Within r2SCAN meta-GGA, anatase HfO2 (No. 141) (remark: doubtful: it includes the strain energy of another functional's geometry) is found to have an energy relative to the Pca21 structure of 17.14 meV/atom.